First-principles data

compound; space group; system; functional; remark; surface energy σ [J m⁻²]
In5Rh2Sc4 (20-1); #10; -; r2SCAN meta-GGA; -; 1.15
RuPdAl2; P4/mmm; (102) surface; r2SCAN meta-GGA; -; 2.05
Ba3Tc2O8; R-3m; (10-11) surface; r2SCAN meta-GGA; may be polar; 0.72
ordered Sn0.5Si0.5Se2 (100); #82; -; r2SCAN meta-GGA; -; 0.40
V3ScO9 (10-1); #11; -; r2SCAN meta-GGA; -; 0.45
La3Ga5O12 (lanthanum gallium garnet); #230; (100) facet; r2SCAN meta-GGA; may be polar; 1.74
face-centered cubic yttrium (100); -; -; r2SCAN+rVV10; -; 1.13
Ag2BeSiS4; Pc; (230) surface; r2SCAN meta-GGA; perhaps lowered by a distortion; 0.33
AlGaZnO4 (001); #74; -; r2SCAN meta-GGA; -; 1.54
Cd3AgSc4 (214); #123; -; r2SCAN meta-GGA; perhaps lowered by a distortion; 1.31
ZnIr4B3 (001); #47; -; r2SCAN meta-GGA; -; 1.54
AgPS; Pnma; (100) surface; r2SCAN meta-GGA; -; 0.27